| compound | symmetry | system | method | remark | result |
|---|---|---|---|---|---|
| copper gallium sulfide (CuGaS2) | No. 194 | - | MACE-MPA-0 (machine-learned potential) | - | single-crystal elastic constant C44 7.68 GPa; Hill-averaged Poisson ratio 0.364 |
| LaAgSeTe | No. 14 | on the lattice of LaAgSTe | PBE0@PBE | - | calculated bandgap 1.98 eV |
| Bi2RuFeO6 | No. 25 | - | LDA | doubtful | magnetic moment 0.34 μB/atom |
| Pb3Se2Te | No. 139 | - | PET-OMat-S (machine-learned potential) | without LO-TO splitting | top zone-centre optical mode 108 cm⁻¹ |